Computed values

Crystal, Symmetry, System, Method, Remark, Result
monoclinic MoTe2, No. 11, "two-dimensional (2D) nanosheet, 2 monolayers", PBE, -, N(E) within ~0.2 eV of E_F 0.308 states/eV per atom
NiH, -, "(001)-oriented film, film thickness ~7 Å", AM05, doubtful, N(E) within ~0.2 eV of E_F 0.539 states/eV per atom
TaMnGe4, C2/m, -, LDA, -, N(E) within ~0.2 eV of E_F 0.424 states/eV per atom; near-E_F spin polarization 9.85 %; largest local spin magnetic moment μ_spin 0.993 Bohr magnetons
orthorhombic TaNb2C3(001), No. 71, 4.8-Å-thick slab, PBEsol, -, N(E) within ~0.2 eV of E_F 0.600 states/eV per atom